Computed values

MgO(100) (clean surface), O atom (in C2H3O2; bonded to C, and to Mg of the surface; accepting an H bond from O; one of 2 alike) of reacted acetic acid (split into C2H3O2 (on Mg) and H (on O)), coverage 0.71 per nm² by PBEsol ΔSCF on r2SCAN+rVV10 geometries (remark: other products may be lower) => O 1s core ionization energy (relative to the vacuum level of the surface with no adsorbate, calibrated using one experimental peak) 536.14 eV, binding energy offset of the oxygen 1s photoemission peak from the substrate's own peak 2.10 eV
bare Rh(111), O atom (in O3Ru; bonded to Ru) of reacted RuO4 (split into O3Ru (on Rh) and O (on Rh)), coverage 1.01 per nm² by PBEsol ΔSCF on r2SCAN+rVV10 geometries (remark: its lab check passed, but had no case like this; other products may be lower) => O 1s BE (vs. E_F, one-point calibration to experiment) 529.51 eV
α-cristobalite SiO2 (101) with silanol number α_OH = 4.9 nm⁻² (single silanols), surface O atom (bonded to H and Si, and to Hf of the adsorbate; level with the adsorbate-free surface's top heavy atom) beside the adsorbed product of the step Hf-O-H* + Ti(OMe)4 → Hf-O-Ti(OMe)3* + MeOH (earlier: HfCl4 binds at O-H and loses Cl as HCl, then H2O replaces the grafted group's Cl with OH, releasing HCl (three times)), coverage 0.61 per nm² by HSE06 ΔSCF on r2SCAN+rVV10 geometries (remark: its lab check passed, but had no case like this; the product may have lower forms) => O 1s core ionization energy (relative to the vacuum level of the surface with no adsorbate, calibrated using one experimental peak) 539.40 eV, binding energy offset of the oxygen 1s photoemission peak from the substrate's own peak 1.45 eV
(2×2)-O_hcp/Ru(0001) at θ_O = 0.25, O atom (bonded to 3 Ru of the surface) of reacted N2O (split into N2 (on Ru) and O (on Ru)), coverage 0.99 per nm² by r2SCAN ΔSCF on r2SCAN+rVV10 geometries (remark: other products may be lower) => O 1s BE (vs. E_F, one-point calibration to experiment) 529.94 eV
clean α-Al2O3(0001), surface O atom (bonded to H and 3 Al; donating an H bond to O; 0.1 Å below the adsorbate-free surface's top heavy atom) beside reacted CF3COOH (split into C2F3O2 (on Al) and H (on O)), coverage 0.73 per nm² by r2SCAN ΔSCF on r2SCAN+rVV10 geometries (remark: its lab check passed, but had no case like this; other products may be lower) => O 1s core ionization energy (relative to the vacuum level of the surface with no adsorbate, calibrated using one experimental peak) 537.58 eV, binding energy offset of the oxygen 1s photoemission peak from the substrate's own peak 2.24 eV, initial-state contribution to the O 1s core-level shift relative to the substrate peak 1.49 eV, ΔBE_final(O 1s) vs. substrate peak 0.75 eV
hydroxylated (-111) surface of monoclinic HfO2 (2.3 terminal OH/nm², 2.3 bridging OH/nm², 2.3 H2O/nm²), O atom (in CHO2; bonded to C, and to Hf of the surface) of reacted HCOOH (split into CHO2 (on Hf) and H (on O)), coverage 0.76 per nm² by HSE06 ΔSCF on r2SCAN+rVV10 geometries (remark: its lab check passed, but had no case like this; other products may be lower) => O 1s core ionization energy (relative to the vacuum level of the surface with no adsorbate, calibrated using one experimental peak) 536.89 eV, binding energy offset of the oxygen 1s photoemission peak from the substrate's own peak 2.17 eV
bare amorphous InGaZnO4 substrate, surface O atom (bonded to Zn and 2 Ga; 0.9 Å below the surface's top heavy atom) by r2SCAN ΔSCF on r2SCAN+rVV10 geometries (remark: its lab check passed, but had no case like this; one small patch, and a learned potential made the glass) => E_B(O 1s) (E_vac = 0, calibrated to one experimental line) 537.14 eV, binding energy offset of the oxygen 1s photoemission peak from the substrate's own peak 1.10 eV, initial-state contribution to the O 1s core-level shift relative to the substrate peak 0.66 eV, ΔBE_final(O 1s) vs. substrate peak 0.44 eV
O-covered Mo(110) (0.50 ML, threefold sites, 2×1), O atom (bonded to C, and to Mo of the surface) of intact adsorbed CO2, coverage 0.89 per nm² by RPBE ΔSCF on r2SCAN+rVV10 geometries => O 1s BE (vs. E_F, one-point calibration to experiment) 530.54 eV
hydroxylated m-ZrO2(-111) at a bridging OH coverage of 4.5 nm⁻², O atom (bonded to Ru; accepting an H bond from O; one of 2 alike) of intact adsorbed RuO4, coverage 0.75 per nm² by PBEsol ΔSCF on r2SCAN+rVV10 geometries (remark: its lab check passed, but had no case like this; a bond of the surface opens; less sure, as electrons probably drifted into a level that the hole pulls down) => O 1s core ionization energy (relative to the vacuum level of the surface with no adsorbate, calibrated using one experimental peak) 535.78 eV, binding energy offset of the oxygen 1s photoemission peak from the substrate's own peak 0.95 eV
Si(001)-supported HfO2/SiO2 containing Al dopants, mean line of the regular O atoms inside the amorphous SiO2 on the channel's upper face in a stack by r2SCAN ΔSCF on HSE06 geometries (remark: one small model of the interface) => XPS binding energy of O 1s from the silicon valence-band edge, calibrated to a single measured peak 532.21 eV
metal-insulator-metal stack of amorphous HfO2 and amorphous SiO2 with TiN(001) electrodes (oxygen excess of 1.7 nm⁻²), added O atom (bonded to 6 Ti at 2.14 to 2.23 Å; 4.2 Å into the electrode from the electrode's outer plane against the amorphous HfO2) at O on N's site (4.2 Å into the electrode from the electrode's outer plane against the amorphous HfO2) in a stack by LAK ΔSCF on r2SCAN geometries (remark: atoms' shifts narrowly missed their lab check; one small model of the interface) => O 1s BE (vs. E_F, calibrated to one measured line) 531.53 eV
bare RuAl(110), O atom (bonded to H and O) of intact adsorbed H2O2, coverage 1.00 per nm² by r2SCAN ΔSCF on r2SCAN+rVV10 geometries (remark: its lab check passed, but had no case like this; at best metastable, as a reacted form is lower) => O 1s BE (vs. E_F, one-point calibration to experiment) 531.68 eV
gaseous tris(acetylacetonato)aluminium (Al(acac)3), O atom (bonded to C and Al; one of 6 alike), isolated molecule by HSE06 ΔSCF on r2SCAN+rVV10 geometries (remark: its lab check passed, but lacked some of these elements) => E_B(O 1s) (E_vac = 0, calibrated to one experimental line) 536.74 eV, XPS chemical shift of O 1s vs. O bonded to 2 H in H2O(g) -3.16 eV
Ir(111), with a quarter layer of O in fcc hollows (2×2), surface O atom (bonded to Ir, and to Si of the adsorbate; 0.8 Å above the adsorbate-free surface's top heavy atom) beside reacted trisilylamine (split into H4NSi3 (on Ir and O) and 5 × H (on Ir)), coverage 0.98 per nm² by PBEsol ΔSCF on r2SCAN+rVV10 geometries (remark: its lab check passed, but had no case like this; other products may be lower) => O 1s BE (vs. E_F, one-point calibration to experiment) 529.53 eV
Si(100)-(2×1):H,NH2 with one of each on every dimer and all NH2 along the same edge of the row, O atom (bonded to 2 Si of the surface) of reacted MoO2Cl2 (split into Cl2MoO (on N) and O (on Si)), coverage 0.85 per nm² by r2SCAN ΔSCF on r2SCAN+rVV10 geometries (remark: its lab check passed, but had no case like this; other products may be lower) => O 1s core ionization energy (relative to the vacuum level of the surface with no adsorbate, calibrated using one experimental peak) 535.56 eV
monoclinic HfO2(010) between Pt(111) electrodes, O atom (bonded to 4 Hf at 2.13 to 2.31 Å; 4.2 Å into the monoclinic HfO2(010) from the electrode's outer plane) in a stack by LAK ΔSCF on r2SCAN geometries (remark: atoms' shifts narrowly missed their lab check; one small model of the interface; the oxide's binding energies are probably too high) => O 1s BE (vs. E_F, calibrated to one measured line) 530.13 eV
hydroxylated anatase TiO2(001), with 4.7 terminal OH per nm², surface O atom (bonded to Ti; accepting an H bond from N, accepting 2 H bonds from O; 0.3 Å below the adsorbate-free surface's top heavy atom) beside reacted SiMe3(NMe2) (turned into C5H16NSi (with H from the slab, with no bond to the surface)), coverage 0.78 per nm² by r2SCAN ΔSCF on r2SCAN+rVV10 geometries (remark: its lab check passed, but had no case like this; the real surface's full reconstruction is left out; other products may be lower) => O 1s core ionization energy (relative to the vacuum level of the surface with no adsorbate, calibrated using one experimental peak) 535.35 eV, binding energy offset of the oxygen 1s photoemission peak from the substrate's own peak -0.30 eV, initial-state contribution to the O 1s core-level shift relative to the substrate peak -0.58 eV, ΔBE_final(O 1s) vs. substrate peak 0.28 eV
bare Co(0001) surface, O atom (in Cl2MoO; bonded to Mo, and to 2 Co of the surface) of the adsorbed product of the step MoO2Cl2 → MoOCl2* + O*, coverage 1.19 per nm² by RPBE ΔSCF on r2SCAN+rVV10 geometries (remark: its lab check passed, but had no case like this; the product may have lower forms) => O 1s BE (vs. E_F, one-point calibration to experiment) 530.67 eV
amorphous Si3N4 (NH2: 4.3 nm⁻², NH: 4.3 nm⁻²), O atom (in a molecule with no bond to the surface; bonded to H and C; donating an H bond to N) of intact adsorbed HCOOH, coverage 0.86 per nm² by HSE06 ΔSCF on r2SCAN+rVV10 geometries (remark: its lab check passed, but had no case like this; one small patch, and a learned potential made the glass; the surface is metastable, as it has a lower form) => O 1s core ionization energy (relative to the vacuum level of the surface with no adsorbate, calibrated using one experimental peak) 537.02 eV